low-density a-InGaZnO4 (ρ = 5.53 g/cm³), O atom (bonded to 1 Ga and 3 Zn at 1.87 to 2.17 Å), quenched structure 8, no defects
functional: LAK on r²SCAN geometries
remark: such values missed their lab check; a learned potential made the glass
C_Q(¹⁷O): 4.38 MHz